Calculated properties

ordered ZnSe0.125Te0.875 (No. 25) by Stillinger-Weber (force field) => volume 28 Å³/atom
post-perovskite MgGeO3, ε_biax = -1% in the (001) plane by r²SCAN => longest distance from Ge to its first shell of neighbours 1.905 Å, strain normal to the (001) plane 0.437 %
PbZnTe2 (No. 160) by rVV10 => hole mass (harmonic mean over directions) 0.357 m_e
CuPbSeF (No. 129) by PET-MAD-S 1.6 (machine-learned potential) (remark: without LO-TO splitting) => top optical phonon 246 cm-1